The (001) surface of CuFeS2 in I-42d was studied in r2SCAN meta-GGA (remark: may be polar), where its surface energy equals 0.81 J/m². Within r2SCAN meta-GGA, a (21-31)-oriented ZrY6O12 surface in R-3 (remark: may be polar) is found to have a surface energy of 0.88 J/m².